Simulation summary

clean TiN(100), Mo atom (in Cl4Mo; bonded to 4 Cl, and to N of the surface) of the adsorbed product of the step MoCl5 → MoCl4* + Cl*, at a coverage of 0.86/nm² / PBEsol ΔSCF on r2SCAN+rVV10 geometries (remark: its lab check passed, but had no case like this; its calibration, in a metal, may not carry over; the product may have lower forms; about the mean of a spin-split line; less sure for a transition metal in a compound) / core-level Mo 3d5/2 binding energy (from the Fermi level, calibrated to one measured line) 228.18 eV
α-cristobalite SiO2(101) with 4.9 single silanols per nm², surface O atom (bonded to H and Si, and to Ga of the adsorbate; donating an H bond to O; 0.1 Å below the adsorbate-free surface's top heavy atom) beside the adsorbed product of the step O-GaEt2* + H2O → O-GaEt(OH)* + C2H6 (earlier: GaEt3 binds at O-H and loses Et as C2H6), coverage 0.61 per nm² / r2SCAN on r2SCAN+rVV10 geometries (remark: the product may have lower forms) / Bader charge of O (ground state) -1.46 e / Bader charge of O (with the core hole, counting its charge) -1.03 e
Pb interstitial in a-SiO₂, net charge +2, Fermi energy at midgap, cell average over ground-state sites / DD-PBE0 on r2SCAN geometries (remark: not checked against measurements; a learned potential made the glass) / solution energy (against a free Pb atom) -1.39 eV
C solute occupying an interstitial site at a Σ75 (3 4̄ 0)/(2 1̄1 10) asymmetric boundary in bcc Mo, θ = 52.2°, rank 118 among 140 sites, lowest MLIP energy first, solute density 0.67 nm⁻² / r²SCAN / shortest C-Mo distance 1.94 Å / Bader charge of the C solute -1.54 e / Voronoi volume of the C solute 9.4 Å³
pair of neutral He and Nb atoms in vacuum, most stable electronic state found within the spin-unrestricted approach / scalar-relativistic ωB97M-V (remark: unlike r2SCAN's) / net number of unpaired spins (1 Å apart) 3 / net number of unpaired spins (1.1 Å apart) 3
saddle-point configuration for an inward O hop at the (Co,Si)-terminated CoSi(100) surface, O coverage 1.3 atoms/nm², between the most stable surface site and the most stable subsurface site up to 2.15 Å deep / rev-vdW-DF2 / largest displacement of a host atom 0.73 Å / strain energy of the host lattice 2.35 eV
gas-phase unimolecular decomposition of the Re(OH)₂ cation to the Re(OH) cation and neutral OH / ωB97M-V//ωB97X-D3(BJ) (remark: not checked against measurements; includes a large, rough spin-orbit shift; a ground state's spin is unsure) / dissociation energy at 0 K 4.86 eV
N at the coincidence interface of Ru(0001) with Ta-terminated WC-type TaN(0001), one solute atom per 1.01 nm², matched at 16:13 surface cells, rotated by 13.9°, TaN strained by 2.2% and 2.2% / RPBE (remark: not checked against measurements; an idealized interface, with no sites tried inside the TaN) / segregation energy from an interstitial site in bulk Ru (negative if bound) (most stable site) -2.86 eV
4H-silicon carbide, Cu_Si defect, at the h site of Si, total magnetic moment 2 μ_B for q = -1 and 1 μ_B for q = -2 / r²SCAN / mass-weighted displacement ΔQ between the charge states (-1/-2) 0.71 amu^½ Å / largest displacement of an atom between the charge states (-1/-2) 0.05 Å
a-InGaZnO (In:Ga:Zn = 1:1:4), Zn atom (neighbours O at 1.91 and 1.93 Å; H at 1.64 Å; nearest metal Zn at 2.57 Å; 1.64 Å from the defect) at an O vacancy holding one H (charge -1; as H on metal; the missing O was bonded to 4 Zn; nearest metals Zn at 1.1 Å, Zn at 1.6 Å, Zn at 2.2 Å, Zn at 3.2 Å and Zn at 3.3 Å) / LAK ΔSCF on r2SCAN geometries (remark: not checked against measurements; a learned potential made the glass; metals trap two of the electrons, and in HSE06 such forms are almost never as stable as charge +1; includes a lasting rearrangement of the glass; without the cell's charged background, about 0.2 eV higher per unit of positive charge) / core-level Zn 2p binding-energy shift (relative to its element's mean in the defect-free film) 0.21 eV
a shorted capacitor of wurtzite Al0.86Sc0.14N (0001) between Mo(111) electrodes, 8 cation planes thick, ordered alloy with zigzag chains of the rarer cation, bcc Mo strained to fit the film, abrupt single-domain model, at the interface that the polarization points away from / r2SCAN+rVV10 (remark: not checked against measurements; the electrode is strained by up to 5.8%) / areal density of contacts from the film's N to the electrode's Mo 16.4 per nm² / shortest length of contacts from the film's N to the electrode's Mo 2.01 Å / mean length of contacts from the film's N to the electrode's Mo 2.35 Å / areal density of contacts from the film's Al to the electrode's Mo 14.8 per nm² / shortest length of contacts from the film's Al to the electrode's Mo 2.66 Å / mean length of contacts from the film's Al to the electrode's Mo 3.01 Å
Si–N bond cleavage in Si(NH₂)₃-NHCH₃ (a cluster model of SiCN) by HF together with H₃O⁺ in aqueous solution, 3 extra explicit H2O, [preassociated etchant] = 1 M, associative mechanism / LC-ωPBE-D3(BJ)/SMD//B3LYP-D4 (remark: this method missed its lab check) / Gibbs energy of the third intermediate relative to the separated reactants (adduct, 25 °C) -132.7 kJ/mol / Gibbs energy of the fourth transition state relative to the separated reactants (Si-F forms, 25 °C) -91.5 kJ/mol / Gibbs energy of the fourth intermediate relative to the separated reactants (adduct, 25 °C) -167.3 kJ/mol / Gibbs energy of the fifth transition state relative to the separated reactants (Si-N breaks, 25 °C) -123.2 kJ/mol / Gibbs energy of the product complex relative to the separated reactants (25 °C) -215.7 kJ/mol
amorphous Al2O3 with 7.2 OH per nm², reaction [C6H13S]* + MoCl5 → Cl* + [C6H13S]MoCl4 at a full inhibitor layer of hexanethiol (bound by HexSH + OH* → C6H13S* + H2O; 4.5 per nm²), less one molecule per cell,, 1.11 nm² cell / rev-vdW-DF2//r2SCAN+rVV10 (remark: not checked against measurements; a higher saddle may lie on the way; from a constrained structure, not a true saddle; one patch of a glass that a learned potential made; the products lie above the transition state; the slab has a lower form; the top may be a constrained point on the way into the layer) / transition-state energy (relative to the separated reactants) -0.60 eV
the reaction cyclo[C(CH2CH3)(SiCl)CHCHCHCH]* → cyclo[C(CH2CH3)(Si)CHCHCHCH]* + Cl* on Si-terminated IrSi(011) (axes b < a < c) / r2SCAN+rVV10//rev-vdW-DF2 (remark: not checked against measurements) / reaction energy (each species adsorbed separately) 0.15 eV
additional O atom in a-Ru₃₇Ta₃₇N₂₆, mean of per-cell values, not corrected for tunneling / PBEsol + harmonic transition-state theory on rescaled r2SCAN geometries and vibrations (remark: not checked against measurements; an unconverged hop may be higher; for H in metallic glasses such barriers are mostly above the measured ones; a learned potential made the glass; may be off by several orders of magnitude) / log10 of the diffusivity in m²/s (25 °C) -46.8 / log10 of the diffusivity in m²/s (100 °C) -38.8 / log10 of the diffusivity in m²/s (400 °C) -24.5
the reaction SiH4* → SiH3* + H* on Ni/Si-terminated NiSi(111) precovered with 1.3 (Cp) per nm², 1.54 nm² cell / harmonic transition-state theory on RPBE//rev-vdW-DF2 (remark: the barrier may be too low, as DFT didn't follow the whole path) / log10 of the backward rate constant in s⁻¹ (300 °C, per site at unit coverages) -1.1 / log10 of the reaction probability per collision from the gas (300 °C, if the layer doesn't block it) -6.0
gas-phase dissociation AlMeCl2 → AlCl2 + CH3 / B2GP-PLYP-D3(BJ)//ωB97X-D3(BJ) (remark: not checked against measurements) / bond dissociation energy at 0 K 3.49 eV
ZnF₂(110) slab, reaction Zn* + 2 F* + 2 Al(CH3)3(g) → Zn vacancy + Zn(CH3)2(g) + 2 AlF(CH3)2(g) at a top Zn atom (originally bonded to 5 F), surface unit cell of 1.65 nm² / r2SCAN+rVV10 (remark: this method missed its lab check on which materials etch) / overall reaction energy per atom removed 1.49 eV
thermal ALD of TiAl on Al-terminated γ-TiAl(110) from TiF4, then AlH3(N(CH3)3), doses: 10 Pa for 2 s then 100 Pa for 10 s, with 5 s purges / a mean-field microkinetic model on rev-vdW-DF2 (worse than guessing on published processes) (remark: this model missed its lab check; some by-products' volatility is assumed; growth, off the film's composition; the co-reactant alone keeps depositing its own metal) / net Al growth per cycle (200 °C) 4.9 atoms/nm² / net Ti growth per cycle (200 °C) 1.0 atoms/nm²
CNH adsorbed on Al-terminated θ-CuAl2(001) / rev-vdW-DF2 / shortest bond from adsorbate C to surface Al 2.00 Å / shortest bond from adsorbate C to surface Cu 2.02 Å / shortest bond from adsorbate N to surface Al 1.99 Å / C-N bond length within the adsorbate 1.49 Å / N-H bond length within the adsorbate 1.03 Å
bare Cu(111), O atom (in CO; bonded to C) of reacted tricarbonyl(1,3-cyclohexadiene)ruthenium (split into C8H8O2Ru (on Cu) and CO (on Cu)), coverage 1.14 per nm² / PBEsol ΔSCF on r2SCAN+rVV10 geometries (remark: not checked against measurements; other products may be lower) / core-level O 1s binding-energy shift (relative to O bonded to C in gaseous Ru(chd)(CO)3, after adding the adsorbate-free surface's work function) -2.79 eV
free-standing (001) slab of polar orthorhombic (Pca21) HfO₂ with 6 cation layers, polar axis: c, cell: 1x2 (52 Å²), adsorbates per cell: 2 each of OH⁻ (positive face) and H⁺ (negative face), dopants per cell: 2 Al on Hf sites (middle layers), O vacancies per cell: 1 / one-shot HSE06 on r2SCAN+rVV10 orbitals and geometries (remark: not checked against measurements; the doped film is only metastable; sensitive to the arrangement of H; the k-mesh can miss a band edge) / ionisation energy (polarization's positive face) 7.19 eV / ionisation energy (polarization's negative face) 6.52 eV / electron affinity (polarization's positive face) 2.10 eV / electron affinity (polarization's negative face) 1.44 eV / calculated band gap (counting any surface states) 5.09 eV
hydrogen-terminated Si(111) surface with one H atom bonded to each topmost Si, reaction Si-H* + BCl3 → Si-BCl2* + HCl (ligand exchange on a hydrogen-ended surface), 1.15 nm² surface cell / HSE06-D3(BJ)//r2SCAN+rVV10 with a CCSD(T) cluster correction (remark: not checked against measurements) / adsorption energy before reaction (negative if bound) -0.31 eV / reaction energy (from the separated reactants to the separated products) 0.52 eV / reaction energy (from the separated reactants to the adsorbed products, before desorption) 0.35 eV / desorption energy of the gaseous product 0.17 eV
oxygen-vacancy–nitrogen complex near the interface of an amorphous Al₂O₃ film on amorphous InGa₃Zn₂O₈, a-InGa₃Zn₂O₈ side of interface 1, d = 0.3 Å / TASK (remark: one site in one model; the glass itself may hold the carrier; a nearby site is lower; a lower state of another sort isn't counted; includes a wider rearrangement of the stack; the same calculation in HSE06 missed its lab check) / transition level above valence band of amorphous InGa3Zn2O8 (+4/+3) 0.25 eV